Calculated properties

Task: estimate the DD-r2SCAN result for Mg on Si's site next to a vacancy of C in 4H-SiC [P63mc] (in its lowest form at each charge) (remark: not checked against measurements).
Answer: relaxation volume in charge state 0 4.3 Å3, formation energy sensitivity to equibiaxial tensile strain in the (001) plane for the defect with charge 0, ∂E_form/∂ε -121 meV/%, strain sensitivity of the defect formation energy under [100] uniaxial tensile stress, signed minimum over orientations (q = 0) -60 meV/% and strain sensitivity of the defect formation energy under [100] uniaxial tensile stress, signed maximum over orientations (q = 0) -42 meV/%

Task: estimate the HSE06 hybrid DFT result for a pair made of a P vacancy defect and Si replacing In (v_P–Si_In) in InP (indium phosphide) (lowest-energy structure taken separately for each charge) (remark: the pair may not be bound).
Answer: relaxation volume (charge state +2, electron reservoir at the VBM) -2.1 Å3, trace of the relaxation volume tensor for q = +2, EF at the CBM 26.3 Å3, strain derivative of the defect formation energy, dE_f/dε, for biaxial tension in the (001) plane, q = +2, EF at the VBM 8 meV/%, rate of change of the formation energy with uniaxial-stress tensile strain along [110], q = +2, Fermi energy at the valence band edge, lowest value over orientations -10 meV/% and upper limit over orientations of the formation energy vs. tensile strain slope, uniaxial stress along [110], charge +2, Fermi energy at the valence band edge 19 meV/%

Task: estimate the HSE06 hybrid DFT result for the W interstitial (W_i) in m-HfO2 (lowest-energy structure taken separately for each charge) (remark: not checked against measurements).
Answer: relaxation volume (charge state +2, electron reservoir at the VBM) 13.5 Å3, trace of the relaxation volume tensor for q = +2, EF at the CBM 13.6 Å3, strain derivative of the defect formation energy, dE_f/dε, for biaxial tension in the (001) plane, q = +2, EF at the VBM -142 meV/% and strain derivative of the defect formation energy under uniaxial tension along [100], charge state +2, Fermi level at the VBM -13 meV/%